Simulation summary

We ran rev-vdW-DF2 on the band of the Si-O stretch of OH bonded to Si (mixed with the bend of OH bonded to Si; motion of the slab's own bonds; the lower in wavenumber of 2 such; 2 modes per cell) at the reacting site after the step La-O-H* + HfCl4 → La-O-HfCl3* + HCl (earlier: LaCp3 binds at O-H and loses Cp as CpH, then H2O replaces the grafted group's Cp with OH, releasing CpH (twice)) on α-cristobalite SiO₂(101) with a single-silanol density of 4.9 nm⁻² (1.6 nm² supercell) (remark: the product may have lower forms) and found that its ⟨d⟩ of the stretching bonds is 1.644 Å.
When the band of the W-O stretch of OH bonded to Ga and W (mixed with the bend of OH bonded to Ga and In; one mode per cell) at the reacting site before the step O-H* + O-WF5* → (O)2WF4* + HF (earlier: WF6 binds at O-H and loses F as HF) on a-InGaZnO₄ (6.9 OH/nm²) (1.2 nm² supercell) is calculated with GGA-PBEsol (remark: one small patch, and a learned potential made the glass), the ⟨d⟩ of the stretching bonds is 2.053 Å.
We ran GGA-PBEsol on the band of the C-H stretch of CH bonded to two C and Ru (the higher in wavenumber of 2 such; 8 modes per cell) at the reacting site after the step RuCp2 → C10H9Ru* + H* (RuCp2 dissociates at a C-H bond of a ring) on iridium(111) carrying a quarter monolayer of oxygen in fcc hollows, (2×2) (1.0 nm² supercell) (remark: the product may have lower forms) and found that its ⟨d⟩ of the stretching bonds is 1.091 Å.
When the band of the Si-N stretch of NH2 bonded to Si (mixed with the motion of the slab's own bonds; the lower in wavenumber of 2 such; one mode per cell) at the reacting site after the step Ru(dmbd)(CO)3 → Ru(dmbd)(CO)2* + CO (dmbd = 2,3-dimethylbutadiene) on β-Si₃N₄(0001) surface terminated with 6.0 NH₂ and 6.0 NH per nm² (1.5 nm² supercell) is calculated with r²SCAN+rVV10 (remark: the product may have lower forms), the ⟨d⟩ of the stretching bonds is 1.747 Å, the k_∥ (Cartesian, interatomic, along the bond) is 18.0 eV/Å² and the proportion of the band due to the named motion is 79 %.
When the band of the Hf-Cl stretch of Cl bonded to Hf (the higher in wavenumber of 2 such; one mode per cell) at the reacting site after the step S-H* + HfCl4 → S-HfCl3* + HCl on Ge(100)-(2×1), with one SH and one H on each dimer, and every SH on the same side of the row (1.3 nm² cell) is calculated with r²SCAN+rVV10 (remark: the product may have lower forms), the ⟨d⟩ of the stretching bonds is 2.295 Å and the k_∥ (Cartesian, interatomic, along the bond) is 16.7 eV/Å².
We ran r²SCAN+rVV10 on the band of the symmetric Mo-F stretch of F bonded to three Mo (one mode per cell) at the reacting site before the step F* + SiF3* → SiF4 (earlier: SiF4 dissociates at its bond to F) on clean Mo(110) (1.1 nm² supercell) and found that its ⟨d⟩ of the stretching bonds is 2.188 Å and its k_∥ (Cartesian, interatomic, along the bond) is 5.5 eV/Å².
When the band of the antisymmetric C-H stretch of CH3 bonded to N (the highest in wavenumber of 3 such; one mode per cell) at the reacting site after the step Hf(NMe2)4 → Hf(NMe2)3* + NMe2* on bare (101̄0) surface of AlN (0.9 nm² supercell) is calculated with rev-vdW-DF2 (remark: the product may have lower forms), the ⟨d⟩ of the stretching bonds is 1.100 Å.
When the band of the O-H stretch of hydrogen-bonded OH bonded to two Hf (the lower in wavenumber of 2 such; one mode per cell) at the reacting site after the step O-H* + MoO2Cl2 → O-MoO2Cl* + HCl on a-HfO₂ (6.7 OH/nm²) (1.2 nm² supercell) is calculated with rev-vdW-DF2 (remark: one small patch, and a learned potential made the glass; the product may have lower forms), the ⟨d⟩ of the stretching bonds is 0.984 Å.
We ran r²SCAN+rVV10 on the band of the O-H stretch of hydrogen-bonded OH bonded to two Al (the higher in wavenumber of 2 such; one mode per cell) at the reacting site after the step O-H* + (O)2MoF4* → (O)3MoF3* + HF (earlier: MoF6 binds at O-H and loses F as HF, then the grafted group loses F as HF to another O-H) on hydroxylated α-Al₂O₃(0001) surface with 15.3 bridging OH groups per nm² (1.4 nm² supercell) (remark: the product may have lower forms) and found that its ⟨d⟩ of the stretching bonds is 0.972 Å, its k_∥ (Cartesian, interatomic, along the bond) is 44.2 eV/Å² and its d(H···O) is 2.10 Å.
We ran r²SCAN+rVV10 on the band of the Al-Mo stretch of Mo bonded to four Al and four Cl (mixed with the motion of the slab's own bonds; Al-Cl stretch of Cl bonded to Al and Mo; one mode per cell) at the reacting site after the step MoCl5 → MoCl4* + Cl* on clean Al(111) (1.1 nm² supercell) (remark: the product may have lower forms) and found that its ⟨d⟩ of the stretching bonds is 2.582 Å, its k_∥ (Cartesian, interatomic, along the bond) is 5.1 eV/Å² and its proportion of the band due to the named motion is 43 %.
When the band of the O-H stretch of OH bonded to Ti (one mode per cell) on hydroxylated anatase TiO₂(001) surface (4.7 terminal OH/nm²) (1.3 nm² supercell) is calculated with rev-vdW-DF2 (remark: the real surface's full reconstruction is left out), the ⟨d⟩ of the stretching bonds is 0.974 Å.
We ran r²SCAN+rVV10 on the band of the O-H stretch of OH bonded to Si (8 modes per cell) at the reacting site before the step O-H* + HfCl4 → O-HfCl3* + HCl on Si(111), with one OH on each top Si atom (1.2 nm² cell) (remark: an idealized termination) and found that its ⟨d⟩ of the stretching bonds is 0.964 Å and its k_∥ (Cartesian, interatomic, along the bond) is 48.8 eV/Å².
We ran rev-vdW-DF2 on the band of the N-H stretch of NH bonded to three Ru (one mode per cell) at the reacting site after the step NH2* → NH* + H* (earlier: NH2 is adsorbed alone) on clean Ru(0001) (1.0 nm² supercell) (remark: the product may have lower forms) and found that its ⟨d⟩ of the stretching bonds is 1.029 Å.
We ran r²SCAN+rVV10 on the band of the C-H stretch of CH bonded to three C (the lower in wavenumber of 2 such; one mode per cell) at the reacting site after the step C-H* + Hf(NMe2)4 → C-Hf(NMe2)3* + HNMe2 on diamond C(111):H surface (one H per top-layer C) (0.9 nm² supercell) (remark: the product may have lower forms) and found that its ⟨d⟩ of the stretching bonds is 1.112 Å and its k_∥ (Cartesian, interatomic, along the bond) is 24.5 eV/Å².
We ran r²SCAN+rVV10 on the band of the C-H stretch of CH3 bonded to N (one mode per cell) at the reacting site after the step O-H* + Hf(NMe2)4 → O-Hf(NMe2)3* + HNMe2 on Si₀.₅Ge₀.₅(100) surface with OH on the dimer Si and H on the dimer Ge, in a zigzag pattern along each row (1.2 nm² supercell) (remark: one random arrangement of the alloy; the product may have lower forms) and found that its ⟨d⟩ of the stretching bonds is 1.101 Å and its k_∥ (Cartesian, interatomic, along the bond) is 27.6 eV/Å².